Computed values

| compound | symmetry | method | result |
|---|---|---|---|
| TaSe2S | Cmcm | r²SCAN+rVV10 | incompressibility 46 GPa |
| LaTaSi | P4/nmm | r2SCAN meta-GGA | second-order elastic constant C11 134 GPa; second-order elastic constant C12 98.6 GPa; second-order elastic constant C13 36.8 GPa; second-order elastic constant C33 92.8 GPa; second-order elastic constant C44 43.8 GPa; second-order elastic constant C66 80.8 GPa |
| Y2Pd2Ge3 | Cmcm | r2SCAN meta-GGA | plasma frequency ω_p 2.65 eV; √⟨v_F²⟩ 3.51 ×10⁵ m/s; ρ_0λ product 27.9 ×10⁻¹⁶ Ω m²; plasma frequency along the direction where it is lowest 2.10 eV; maximum plasma frequency 3.48 eV; resistivity × MFP along the best axis 18.0 ×10⁻¹⁶ Ω m² |
| K2NaH2IO6·4H2O | P-1 | r²SCAN+rVV10 | incompressibility 34 GPa |